According to RPBE on rescaled rev-vdW-DF2 geometries, Cl-doped stepped Ru(10-15) (one dopant atom on the Ru site 0.8 Å below the surface) (relaxed Cl position: off-site) (remark: the same calculation in rev-vdW-DF2 missed its lab check on pure metals; metastable, as the impurity lies lower away from the site) has a substitution energy ΔE_sub (Cl source: HCl gas minus 0.5 H2, Ru sink: solid Ru) of 0.50 eV and a segregation energy ΔE_seg referenced to a like site 3.9 Å beneath the surface (negative values favour this site) of -4.26 eV.
According to transition-state theory on optB88-vdW//r2SCAN+rVV10, Mo(CO)6 adsorbed on a full inhibitor layer of HCOOH (bound by HCOOH + NH2* → CHO2* + NH3; 4.3 per nm²), less one molecule per cell, on amorphous Si3N4 with 4.3 NH2 and 4.3 NH per nm² (1.16 nm² cell) (remark: not checked against measurements; one patch of a glass that a learned potential made; the slab has a lower form; with estimated vibrations) has an activation energy for molecular desorption from the Arrhenius equation at 250 °C of 0.66 eV, a decadic logarithm of the molecular desorption rate constant in s⁻¹ at 150 °C of 8.6, a decadic logarithm of the molecular desorption rate constant in s⁻¹ at 250 °C of 10.1 and a decadic logarithm of the molecular desorption rate constant in s⁻¹ at 350 °C of 11.1.
According to r2SCAN+rVV10, a gain peak (mostly the symmetric Si-H stretch of SiH3 bonded to Si) in the infrared difference spectrum (after less before, reacting groups only, field normal to the surface, 20 cm-1 line width) of the step Si2H6(g) → SiH3* + SiH3* (at the two atoms of one dimer (bare Si and bare Si)) on Si0.5Ge0.5(001) slab with 2×1 reconstruction and H passivation of the remaining surface sites (lateral cell size 2.5 nm²) (remark: not checked against measurements; this method's intensities are noisy on Si and Ge, and weak ones by twofold or more; the product may have lower forms) has an increase in infrared intensity per cell (equivalent single line of the same height) of 42 km/mol.
According to r2SCAN with HSE06 band edges + a polaron self-interaction correction, Mg on the Ge site (MgGe) in rutile GeO2 (remark: such peaks were too low in GaN) has a vertical emission energy for radiative electron capture by the -1 state of 1.28 eV.
At the transition-state theory on rev-vdW-DF2//r2SCAN+rVV10 level, the reaction O-H* + Ru(acac)3 → O-Ru(acac)2* + Hacac (Ru(acac)3 = tris(acetylacetonato)ruthenium) at a full inhibitor layer of (dimethylamino)trimethylsilane (bound by SiMe3(NMe2) + H* → SiC3H9* + C2H7N; 0.7 per nm²) on methylated amorphous SiO2 with 2.8 Si-CH3/nm² and 1.4 OH/nm² (model of SiOCH) (A = 1.45 nm², P = 10 Pa) (remark: not checked against measurements; an unconfirmed saddle; crowded by its periodic images; one patch of a glass that a learned potential made; the separated products may be too high; the slab may have a lower form; with estimated vibrations) shows a log10 of the net rate per site in s⁻¹ at 150 °C, ignoring competing reactions of -16.2, a log10 of the net rate per site in s⁻¹ at 250 °C, ignoring competing reactions of -13.4 and a log10 of the net rate per site in s⁻¹ at 350 °C, ignoring competing reactions of -11.8.
At the transition-state theory on optB88-vdW//r2SCAN+rVV10 level, the reaction [C4H9O3P]H* + Mo(NtBu)2(NMe2)2 → [C4H9O3P]Mo(NtBu)2(NMe2)* + HNMe2 (Mo(NtBu)2(NMe2)2 = bis(tert-butylimido)bis(dimethylamido)molybdenum) at a full inhibitor layer of butylphosphonic acid (bound by BuPO3H2 → PC4H10O3* + ½ H2; 5.9 per nm²) on pristine Mo(110) (A = 1.54 nm², P = 10 Pa) (remark: not checked against measurements; from a constrained structure, not a true saddle; the final products' energy is unknown; with estimated vibrations) shows a log10 of the net rate per site in s⁻¹ at 150 °C, ignoring competing reactions of -70.3, a log10 of the net rate per site in s⁻¹ at 250 °C, ignoring competing reactions of -58.1 and a log10 of the net rate per site in s⁻¹ at 350 °C, ignoring competing reactions of -49.8.
According to r2SCAN meta-GGA, an O atom (bonded to 2 In and 1 Ga; to 3 In and 1 Ga without the defect; 3.15 Å from the defect) at an O vacancy holding two H (charge 0; as two H on metals; the missing O was bonded to 2 In, 1 Ga and 1 Zn; nearest metals Zn at 2.0 Å, Ga at 2.4 Å, In at 2.5 Å, In at 2.5 Å and Ga at 3.3 Å) in amorphous InGaZnO4 of low density (4.75 g/cm³) (remark: not checked against measurements; a learned potential made the glass; with the core hole its sign may differ) has an O 1s binding energy shift in the initial-state approximation, relative to the O mean in the pristine film of -0.30 eV and a defect-induced initial-state shift in the O 1s binding energy of the same atom of -0.05 eV.
According to HSE06 ΔSCF on r2SCAN geometries, S on the O site (SO) in β-Ga2O3 (C2/m) (charge 0, on the O site with 3 Ga at 1.84 to 1.94 Å, atom: O with 3 Ga at 1.85 to 1.95 Å, 2.8 Å from the defect) (remark: such values missed their lab check) has a ΔEB(O 1s) relative to the same site in the perfect lattice of -0.18 eV and an O 1s core-level binding energy shift relative to the average over O sites in the perfect crystal of -0.41 eV.